First-principles data

Crystal & Symmetry & Theory & B0 [GPa] \\
\hline
SrGa₄O₇ & C2/c & r²SCAN & 102 \\
Gd₂CoSi₂ & C2/m & r²SCAN & 88 \\
BaAu & Pnma & r2SCAN+rVV10 & 37 \\
ScHfTaO₆ & P321 & r²SCAN & 213 \\
GdPdAl & P-62m & r²SCAN & 97 \\
Sr₂CuGa₃ & Fmmm & r²SCAN & 47 \\
ThZn₁₂ & I4/mmm & r²SCAN & 99 \\
HoMoC₂ & Pnma & r²SCAN & 211 \\
HfZr₄N₄ & C2/m & r2SCAN+rVV10 & 225 \\
Mg₄Hg₁₁CoS₁₆ & I-42m & r2SCAN+rVV10 & 62 \\
Ba₆In₅N & R-3c & r2SCAN+rVV10 & 30 \\
CaSnF₆ & R-3 & r2SCAN+rVV10 & 19 \\
Pt₂InSe₃ & P-3m1 & r2SCAN+rVV10 & 64 \\
Cs₁₂Ir₃MoF₂₈ & Immm & r²SCAN & 25 \\
Mg36RuIr17 & P4/mmm & r²SCAN & 85 \\
Sc₃Se₃S & I4₁32 & r²SCAN & 63 \\